K₄PbF₆ [No. 167], n-type carriers
functional: r2SCAN + spin-orbit coupling
remark: The electrons are so heavy that they may hop rather than move in bands, which the calculation assumes
Seebeck coefficient at 300 K (doping 1e+18 per cm³): -787 μV/K
Seebeck coefficient at 300 K (doping 1e+19 per cm³): -588 μV/K
Seebeck coefficient at 300 K (doping 1e+20 per cm³): -390 μV/K
Seebeck coefficient at 300 K (doping 1e+21 per cm³): -187 μV/K

Zr₃Ni₄Sb₂As₂ [No. 121]
functional: r²SCAN
highest polar longitudinal frequency: 268 cm-1

Rb₂Hg₂PdBr₈ [No. 12]
functional: HSE06
electronic permittivity: 3.77
refractive index: 1.94
birefringence: 0.242
reflectance below the gap: 0.102
electronic polarisability: 46.3 Å³ per formula unit

LaBiOSe₂ [No. 129], p-type carriers
functional: HSE06 + spin-orbit coupling
Seebeck coefficient at 300 K (doping 1e+18 per cm³): 510 μV/K
Seebeck coefficient at 300 K (doping 1e+19 per cm³): 310 μV/K
Seebeck coefficient at 300 K (doping 1e+20 per cm³): 102 μV/K
Seebeck coefficient at 300 K (doping 1e+21 per cm³): 54 μV/K

Ca₃In₂P₄ [No. 58]
functional: r²SCAN
vibrational free energy (50 K): 35 meV/atom
vibrational free energy (100 K): 31 meV/atom
vibrational free energy (200 K): 14 meV/atom
vibrational free energy (298 K): -13 meV/atom
vibrational free energy (600 K): -140 meV/atom
vibrational free energy (1000 K): -367 meV/atom

BaSrMgSbP [No. 36]
functional: r2SCAN+rVV10
rms displacement at 298 K (Ba, a): 0.101 Å
rms displacement at 298 K (Ba, b): 0.108 Å
rms displacement at 298 K (Ba, c): 0.123 Å
rms displacement at 298 K (Sr, a): 0.095 Å
rms displacement at 298 K (Sr, b): 0.117 Å
rms displacement at 298 K (Sr, c): 0.096 Å

pyrite-type CdS₂, at 300 K
functional: r²SCAN
cubic forces at classical thermal displacements percent of harmonic: 20
four phonon percent of heat carrying phonons scattering: 11
tunnelling percent of conductivity: 7

YMn3(BO3)4 [R3], at 300 K
functional: r2SCAN+U
lattice thermal conductivity: 3.8 W/(m K)
isotopically pure lattice thermal conductivity: 3.8 W/(m K)
lattice thermal conductivity in 100 nm grains: 3.1 W/(m K)
lattice thermal diffusivity: 1.4 mm²/s
isochoric heat capacity: 2.65 MJ/(m³ K)
heat capacity weighted anharmonic linewidth percent of frequency: 2.0

orthorhombic perovskite PrInO₃
functional: r²SCAN
rms displacement along one axis at 0 K (Pr): 0.033 Å
rms displacement along one axis at 0 K (In): 0.032 Å
rms displacement along one axis at 0 K (O): 0.058 Å

Ba₃P₆O₆N₈ [No. 147]
functional: r²SCAN
rms displacement at 298 K (Ba, c): 0.093 Å
rms displacement at 298 K (Ba, perpendicular to c): 0.088 Å
rms displacement at 298 K (P, c): 0.066 Å
rms displacement at 298 K (P, perpendicular to c): 0.059 Å
rms displacement at 298 K (O, c): 0.076 Å
rms displacement at 298 K (O, perpendicular to c): 0.089 Å

Ba7Ca2Mn3V2O20 [R-3m]
functional: r2SCAN+U
remark: has imaginary modes; without LO-TO splitting
top optical phonon: 920 cm-1

GdZnPO [No. 166]
functional: r²SCAN
energy above hull: 0.0 meV/atom
cohesive energy: 4.98 eV/atom
density: 6.65 g/cm³

Na₃Gd(CO₃)₃ [No. 40]
functional: r2SCAN and HSE06
largest longitudinal e: 0.24 C/m²
largest longitudinal d: 3.5 pC/N
largest shear d: 6.2 pC/N
size of hydrostatic d: 0.5 pC/N
largest longitudinal g: 56.5 mV m/N
largest thickness coupling k2: 0.8 %

Ag₂S [No. 19]
functional: r2SCAN + spin-orbit coupling
remark: The undoped crystal's own electrons and holes change the coefficient by 10 μV/K or more up to 10²⁰ per cm³ at 300 K, up to 10²⁰ at 600 K and up to 10²⁰ at 900 K, and the second set's often at heavier doping and lower temperature too. Those values, of which some even have their sign reversed, hang on the overlap, and on giving electrons and holes the same relaxation time. r2SCAN can close a real gap. HSE06 gives these bands a gap of 0.11 eV
undoped Seebeck coefficient (a, 300 K): -7 μV/K
undoped Seebeck coefficient (a, 600 K): -12 μV/K
undoped Seebeck coefficient (a, 900 K): -24 μV/K
undoped Seebeck coefficient (b, 300 K): -105 μV/K
undoped Seebeck coefficient (b, 600 K): -97 μV/K
undoped Seebeck coefficient (b, 900 K): -88 μV/K

ZnPdTeO₆ [No. 163], p-type carriers
functional: r2SCAN + spin-orbit coupling
highest power factor over relaxation time (300 K): 28 ×10¹⁰ W/(m K² s)
highest power factor over relaxation time (600 K): 38 ×10¹⁰ W/(m K² s)
highest power factor over relaxation time (900 K): 39 ×10¹⁰ W/(m K² s)

SrHfTeO₆ [No. 163]
functional: r²SCAN
electronic permittivity: 3.34
ionic permittivity: 7.02
refractive index: 1.83
birefringence: 0.211
reflectance below the gap: 0.086
electronic polarisability: 13.9 Å³ per formula unit